At the DFT-PBEsol level, a (110)-oriented film of Cs2NaScH6 (about 9 Å thick) shows an electron affinity (EA) of 2.48 eV.
At the DFT (LDA) level, a (11-20) slab of rhombohedral Li4SrAs2 (space group R-3m, no. 166) (10.9 Å film) shows an electron affinity (EA) of 3.12 eV.
At the DFT-HSE06 level, a (11-20) slab of trigonal ordered Cd0.25Hg0.5Zn0.25S (space group P3m1, no. 156) (4.0 Å film) shows an electron affinity (EA) of 3.62 eV.
According to DFT-HSE06, a (110) slab of orthorhombic NaO (space group Cmce, no. 64) (10.7 Å film) has an electron affinity (EA) of 0.98 eV.
At the r²SCAN+rVV10 level, a 2D slab of orthorhombic InGaSe3 (space group Cmc21, no. 36) (1 layer) shows an electron affinity (EA) of 4.64 eV.
According to DFT-HSE06, a (001) slab of perovskite BaHfS3 (10.4 Å film) (remark: doubtful: the cells may differ in a second way, such as a distortion that only some of them made, so their differences needn't come from the stated change) has an electron affinity (EA) of 4.45 eV.
According to DFT (LDA), a (010) slab of monoclinic SrSO3 (space group P21/m, no. 11) (7.9 Å film) has an electron affinity (EA) of 2.13 eV.
At the DFT-HSE06 level, a (100) slab of tetragonal ordered In0.6Al0.4As0.2Sb0.8 (space group I-4m2, no. 119) (6.7 Å film) shows an electron affinity (EA) of 4.50 eV.
According to HISS, a (100) slab of orthorhombic InAl2As3 (space group Pmn21, no. 31) (12.3 Å film) has an electron affinity (EA) of 3.91 eV.
According to rev-vdW-DF2, a (11-20) slab of rhombohedral Ca2AsI (space group R-3m, no. 166) (10.8 Å film) has an electron affinity (EA) of 2.97 eV.
According to optB86b-vdW, a neutral vacant S site (Va_S) (site 8 of 9) in a sheet of ordered W0.4Mo0.6S1.8Se0.2 (30-atom cell) (remark: doubtful) has an electron affinity (EA) of 4.77 eV.
According to r²SCAN+D3(BJ)-ATM, a neutral Sc antisite on the Bi site (Sc_Bi) in a sheet of ScBiTe3 (35-atom cell) (remark: doubtful) has an electron affinity (EA) of 4.62 eV.
According to HISS+SOC, the (110) surface of SrGaP (space group Pnma) (7.7 Å film) has an electron affinity (EA) of 2.90 eV.
At the DFT-r2SCAN level, a (010) slab of monoclinic InAl2B2As5 (space group Cm, no. 8) (7.5 Å film) shows an electron affinity (EA) of 4.23 eV.
At the MS1 level, the (11-20) surface of MgHfAs2 (space group R-3m) (7.6 Å film) shows an electron affinity (EA) of 4.08 eV.
According to DFT (LDA), a (001) slab of monoclinic NaAsS2 (space group C2/c, no. 15) (13.7 Å film) has an electron affinity (EA) of 4.27 eV.
According to DFT-PBEsol, a (100) slab of monoclinic K2CN2 (space group C2/m, no. 12) (5.4 Å film) has an electron affinity (EA) of 0.61 eV.
According to HISS+SOC, a 2D slab of tetragonal In2PbF4 (space group I4/mmm, no. 139) (4 layers) has an electron affinity (EA) of 3.51 eV.
At the DFT-r2SCAN level, a (010)-oriented film of LuYO4 (about 7 Å thick (on the ordered crystal's own axes)) shows an electron affinity (EA) of 1.25 eV.
According to HSE06+D3, a 2D slab of monoclinic Zr3S2Se3Te (space group Cm, no. 8) (2 layers) has an electron affinity (EA) of 5.00 eV.
According to BEEF-vdW, a sheet of ZnBi2F12 has an electron affinity (EA) of 8.40 eV.
At the r²SCAN+D3(BJ) level, a neutral Se antisite on the In site (Se_In) (site 1 of 3) in a sheet of ordered In0.875Ga0.125Se (32-atom cell) (remark: doubtful) shows an electron affinity (EA) of 5.47 eV.
According to HISS, a (101) slab of scheelite-type CaMoO4 (space group I41/a, no. 88) (14.2 Å film) has an electron affinity (EA) of 2.01 eV.
According to vdW-DF-cx, a (100) slab of tetragonal Rb2MgCl2Br2 (space group I4/mmm, no. 139) (10.0 Å film) has an electron affinity (EA) of 1.41 eV.